* Na2SrTeI2 [P4/nmm]: r²SCAN+rVV10 (remark: or more) maximum directional electron effective mass 50 m₀, largest principal effective mass of holes 50 m₀
* Ca4Bi6O13 [Amm2]: a calculation of effective masses (r²SCAN on HSE06's structure, without spin-orbit coupling) (remark: or more) maximum directional electron effective mass 50 m₀
* monoclinic NaBiTiO4 [P21/c, No. 14]: DFT-r2SCAN (remark: or more) maximum directional electron effective mass 50 m₀, largest principal effective mass of holes 50 m₀
* Cs2Rb3Na2Ag8V5O20 [I222]: r²SCAN+rVV10 (remark: or more) maximum directional electron effective mass 50 m₀, largest principal effective mass of holes 50 m₀
* Ag31Pb2Cu16O4(PO4)15 [P1]: DFT-r2SCAN (remark: or more) maximum directional electron effective mass 50 m₀, largest principal effective mass of holes 50 m₀
* orthorhombic K2Bi2Ti3O10 [Aea2, No. 41]: r²SCAN+rVV10 (remark: or more) maximum directional electron effective mass 50 m₀, largest principal effective mass of holes 50 m₀